DFT results

Calculations on WLuO₄ (P2/c) with r2SCAN+U yield a highest phonon frequency of 840 cm-1, a mean phonon frequency of 358 cm-1, a Debye temperature of the mean phonon frequency of 687 K, a widest phonon gap of 10 cm-1, a zero point energy of 66.6 meV/atom and an isochoric specific heat at 298 K of 0.270 J/(g K).
With r2SCAN+U, we obtain for RuCoSrO₆ (P312) a highest phonon frequency of 728 cm-1, a mean phonon frequency of 380 cm-1, a Debye temperature of the mean phonon frequency of 729 K, a widest phonon gap of 71 cm-1, a zero point energy of 70.6 meV/atom and an isochoric specific heat at 298 K of 0.482 J/(g K).
Calculations on Co2B (I4/mcm) with r2SCAN yield a highest phonon frequency of 551 cm-1, a mean phonon frequency of 316 cm-1, a Debye temperature of the mean phonon frequency of 606 K, a widest phonon gap of 64 cm-1, a zero point energy of 58.7 meV/atom and an isochoric specific heat at 298 K of 0.473 J/(g K).
With r2SCAN+U, we obtain for SnMnBaF₆ (P3) a highest phonon frequency of 438 cm-1, a highest longitudinal phonon frequency at gamma of 438 cm-1, a mean phonon frequency of 199 cm-1, a Debye temperature of the mean phonon frequency of 382 K, a widest phonon gap of 11 cm-1 and a zero point energy of 37.1 meV/atom.
With r2SCAN+U+rVV10, we obtain for VHfBr₆ (P-31m) a highest phonon frequency of 261 cm-1, a highest longitudinal phonon frequency at gamma of 258 cm-1, a mean phonon frequency of 128 cm-1, a Debye temperature of the mean phonon frequency of 245 K, a widest phonon gap of 13 cm-1 and a zero point energy of 23.8 meV/atom.
Calculations on VZrSi (P4/nmm) with r2SCAN yield a highest phonon frequency of 388 cm-1, a mean phonon frequency of 253 cm-1, a Debye temperature of the mean phonon frequency of 486 K, a widest phonon gap of 0 cm-1, a zero point energy of 47.1 meV/atom and an isochoric specific heat at 298 K of 0.384 J/(g K).
With r2SCAN, we obtain for AgAsS (Pnma) (remark: may be too low, without LO-TO splitting) a highest phonon frequency of 394 cm-1.
Calculations on Ru₂SrO₆ (P6₃/mcm) with r2SCAN yield a highest phonon frequency of 663 cm-1, a mean phonon frequency of 360 cm-1, a Debye temperature of the mean phonon frequency of 690 K, a widest phonon gap of 92 cm-1, a zero point energy of 66.9 meV/atom and an isochoric specific heat at 298 K of 0.442 J/(g K).
Calculations on potassium lutetium double phosphate (K₃Lu(PO₄)₂) (P2₁/m) with r2SCAN yield a highest phonon frequency of 1159 cm-1, a highest longitudinal phonon frequency at gamma of 1159 cm-1, a mean phonon frequency of 405 cm-1, a Debye temperature of the mean phonon frequency of 776 K, a widest phonon gap of 329 cm-1 and a zero point energy of 75.2 meV/atom.
With r2SCAN, we obtain for potassium chlorate phase II a highest phonon frequency of 1027 cm-1, a highest longitudinal phonon frequency at gamma of 1027 cm-1, a mean phonon frequency of 364 cm-1, a Debye temperature of the mean phonon frequency of 699 K, a widest phonon gap of 309 cm-1 and a zero point energy of 67.7 meV/atom.
With r2SCAN, we obtain for SrBa₃Si₂ (Pmc2₁) a highest phonon frequency of 233 cm-1, a highest longitudinal phonon frequency at gamma of 231 cm-1, a mean phonon frequency of 107 cm-1, a Debye temperature of the mean phonon frequency of 206 K, a widest phonon gap of 36 cm-1 and a zero point energy of 20.0 meV/atom.
With r2SCAN, we obtain for HgMgS₂ (Cm) a highest phonon frequency of 380 cm-1, a highest longitudinal phonon frequency at gamma of 380 cm-1, a mean phonon frequency of 195 cm-1, a Debye temperature of the mean phonon frequency of 374 K, a widest phonon gap of 19 cm-1 and a zero point energy of 36.3 meV/atom.
With r2SCAN, we obtain for alumina (Al₂O₃) (C2/m) a highest phonon frequency of 969 cm-1, a highest longitudinal phonon frequency at gamma of 969 cm-1, a mean phonon frequency of 492 cm-1, a Debye temperature of the mean phonon frequency of 944 K, a widest phonon gap of 0 cm-1 and a zero point energy of 91.5 meV/atom. Experiment gives Al2O3 (phase not stated) a Debye temperature of 1034 K (300 K, from elastic constants).
Calculations on Cs2CrO4 (Pnma) with r2SCAN yield a highest phonon frequency of 961 cm-1, a highest longitudinal phonon frequency at gamma of 961 cm-1, a mean phonon frequency of 311 cm-1, a Debye temperature of the mean phonon frequency of 597 K, a widest phonon gap of 490 cm-1 and a zero point energy of 57.9 meV/atom.
With r2SCAN, we obtain for AlInCaS₄ (Cmcm) a highest phonon frequency of 502 cm-1, a highest longitudinal phonon frequency at gamma of 502 cm-1, a mean phonon frequency of 224 cm-1, a Debye temperature of the mean phonon frequency of 430 K, a widest phonon gap of 9 cm-1 and a zero point energy of 41.7 meV/atom.
With r2SCAN, we obtain for VMnAs (P4/nmm) a highest phonon frequency of 328 cm-1, a mean phonon frequency of 197 cm-1, a Debye temperature of the mean phonon frequency of 377 K, a widest phonon gap of 0 cm-1, a zero point energy of 36.6 meV/atom and an isochoric specific heat at 298 K of 0.381 J/(g K).
With r2SCAN+rVV10, we obtain for In₂Ca₂S₅ (P-3m1) a highest phonon frequency of 421 cm-1, a mean phonon frequency of 199 cm-1, a Debye temperature of the mean phonon frequency of 381 K, a widest phonon gap of 43 cm-1, a zero point energy of 36.9 meV/atom and an isochoric specific heat at 298 K of 0.437 J/(g K).
With r2SCAN+rVV10, we obtain for Y₂BaTe₄ (Cmcm) a highest phonon frequency of 206 cm-1, a highest longitudinal phonon frequency at gamma of 206 cm-1, a mean phonon frequency of 102 cm-1, a Debye temperature of the mean phonon frequency of 196 K, a widest phonon gap of 0 cm-1 and a zero point energy of 19.0 meV/atom.
With r2SCAN+rVV10, we obtain for AuKS (Cmcm) a highest phonon frequency of 349 cm-1, a highest longitudinal phonon frequency at gamma of 349 cm-1, a mean phonon frequency of 143 cm-1, a Debye temperature of the mean phonon frequency of 275 K, a widest phonon gap of 92 cm-1 and a zero point energy of 26.7 meV/atom.
Calculations on CoMn₂Ge (Imm2) with r2SCAN yield a highest phonon frequency of 285 cm-1, a mean phonon frequency of 179 cm-1, a Debye temperature of the mean phonon frequency of 343 K, a widest phonon gap of 0 cm-1, a zero point energy of 33.3 meV/atom and an isochoric specific heat at 298 K of 0.386 J/(g K).
With r2SCAN, we obtain for ErLiGe (P-62m) (remark: may be too low, without LO-TO splitting) a highest phonon frequency of 421 cm-1.
With r2SCAN, we obtain for Ge₂SbO₆ (C2/c) (remark: has imaginary modes; may be too low, without LO-TO splitting) a highest phonon frequency of 941 cm-1.
With r2SCAN+U, we obtain for CrCuAgF₆ (C2/c) a highest phonon frequency of 596 cm-1, a highest longitudinal phonon frequency at gamma of 596 cm-1, a mean phonon frequency of 266 cm-1, a Debye temperature of the mean phonon frequency of 511 K, a widest phonon gap of 73 cm-1 and a zero point energy of 49.5 meV/atom.
Calculations on RhCaF₆ (R-3) with r2SCAN yield a highest phonon frequency of 663 cm-1, a highest longitudinal phonon frequency at gamma of 663 cm-1, a mean phonon frequency of 275 cm-1, a Debye temperature of the mean phonon frequency of 528 K, a widest phonon gap of 92 cm-1 and a zero point energy of 51.2 meV/atom.
With r2SCAN, we obtain for GdO2 (C2/m) a highest phonon frequency of 865 cm-1, a mean phonon frequency of 315 cm-1, a Debye temperature of the mean phonon frequency of 604 K, a widest phonon gap of 309 cm-1, a zero point energy of 58.5 meV/atom and an isochoric specific heat at 298 K of 0.320 J/(g K).
With r2SCAN, we obtain for In4GeS4 (Pa-3) a highest phonon frequency of 330 cm-1, a highest longitudinal phonon frequency at gamma of 330 cm-1, a mean phonon frequency of 179 cm-1, a Debye temperature of the mean phonon frequency of 343 K, a widest phonon gap of 49 cm-1 and a zero point energy of 33.3 meV/atom.
Calculations on cesium hydroxide (CsOH) (Pnma) with r2SCAN yield a highest phonon frequency of 3631 cm-1, a highest longitudinal phonon frequency at gamma of 3631 cm-1, a mean phonon frequency of 645 cm-1, a Debye temperature of the mean phonon frequency of 1238 K, a widest phonon gap of 2690 cm-1 and a zero point energy of 120.0 meV/atom.
With r2SCAN, we obtain for MgCeLi₂Se₄ (P2/m) a highest phonon frequency of 315 cm-1, a highest longitudinal phonon frequency at gamma of 315 cm-1, a mean phonon frequency of 147 cm-1, a Debye temperature of the mean phonon frequency of 282 K, a widest phonon gap of 0 cm-1 and a zero point energy of 27.3 meV/atom.
With r2SCAN, we obtain for ScSbO4 (Cmmm) a highest phonon frequency of 837 cm-1, a highest longitudinal phonon frequency at gamma of 837 cm-1, a mean phonon frequency of 395 cm-1, a Debye temperature of the mean phonon frequency of 757 K, a widest phonon gap of 0 cm-1 and a zero point energy of 73.4 meV/atom.
Calculations on Al₃GaN₄ (Pmn2₁) with r2SCAN yield a highest phonon frequency of 888 cm-1, a highest longitudinal phonon frequency at gamma of 888 cm-1, a mean phonon frequency of 504 cm-1, a Debye temperature of the mean phonon frequency of 966 K, a widest phonon gap of 58 cm-1 and a zero point energy of 93.7 meV/atom.
Calculations on Zr₃FeF₁₅ (R-3c) with r2SCAN+U yield a highest phonon frequency of 654 cm-1, a mean phonon frequency of 300 cm-1, a Debye temperature of the mean phonon frequency of 575 K, a widest phonon gap of 49 cm-1, a zero point energy of 55.8 meV/atom and an isochoric specific heat at 298 K of 0.637 J/(g K).
With r2SCAN, we obtain for β-sodium aluminate a highest phonon frequency of 922 cm-1, a highest longitudinal phonon frequency at gamma of 922 cm-1, a mean phonon frequency of 409 cm-1, a Debye temperature of the mean phonon frequency of 785 K, a widest phonon gap of 94 cm-1 and a zero point energy of 76.1 meV/atom.